Calculated properties

LAK with a full core hole on r²SCAN geometries run on amorphous InGaZnO4, O atom (of a hydroxyl; neighbours Ga at 1.88 Å (which has 4 O), Zn at 2.10 Å (5 O), Zn at 2.23 Å (5 O); H at 0.973 Å; 0.97 Å from the defect) at interstitial H (charge +1; as a hydroxyl; nearest metals Ga at 2.4 Å, Zn at 2.5 Å, Zn at 2.7 Å, Zn at 2.8 Å and Ga at 2.9 Å), 1 eV broadening, energy scale calibrated to ZnO's measured peak (remark: such values missed their lab check; a learned potential made the glass; includes a lasting rearrangement of the glass) finished: onset of the O K-edge absorption (where the cross-section reaches 0.25 Mb) = 534.18 eV, centroid of the O K-edge absorption (over 528 to 548 eV) = 539.43 eV, peak energy of the O K-edge absorption (1st of 2 peaks) = 536.8 eV, peak energy of the O K-edge absorption (2nd of 2 peaks) = 540.1 eV